Computed values

According to LDA, the TaC-gated stack (high-k: 2.5 nm HfO2, IL: 0.5 nm SiO2) incorporating 3 N (O plane) and 2 Hf (contact plane) has a gate voltage at threshold of -0.0736 V, a log10(J_G) of -4.10 A/cm², an effective work function of 4.13 eV and an ideal work of adhesion of 7.81 J/m².

According to HSE, HfNF (R-3m) has a calculated min. direct gap of 3.64 eV.

According to r2SCAN+rVV10, Nb2WTc intermetallic (Fm-3m) has a density of 11.91 g/cm3, a cohesive energy of 7.36 eV/atom and a density of states at the Fermi energy of 0.55 per eV per atom.

According to HSE06, with the vacuum from r2SCAN+rVV10, the (10-1) surface of BiInP2S6 (P21) has a HSE06-calculated ionization energy (IE) of 5.73 eV and a HSE06 electron affinity of the most stable surface of 3.72 eV.

At the r²SCAN level, Si: silicon with 1 C, 1 O and 1 H added, in charge state −1, structure 300c53 shows an E − E_initial of -0.81 eV.

At the GGA-PBE level, HfPd3 intermetallic (Pm-3m) shows a magnetic moment per atom of 0.00 μB per atom.

According to r²SCAN, TiNiPt2 (Cmcm) has an atomic volume of 13.9 A^3/atom.

According to GGA-PBE, Heusler ScCu2Al(111) surface has a surface energy σ of 1.52 J/m².

At the GGA-PBE level, ScRe (Pm-3m) shows a calculated bandgap of 0.00 eV.

According to r²SCAN, tetragonal Ba2YCu3O6 has an elastic bulk modulus of 105 GPa, a modulus of elasticity in shear of 47 GPa and a tensile modulus of 124 GPa. In experiments on Ba2YCu3O6 (P4/mmm), the bulk modulus is 125 GPa (tetragonal, high-pressure X-ray diffraction).

According to PBEsol, SiO2: α-quartz with 2 O added, structure da75fe has an E − E_initial of -3.16 eV.

At the r2SCAN+rVV10 level, the (150) surface plane of CaGa intermetallic (Cmcm) shows a workfunction of 2.93 eV.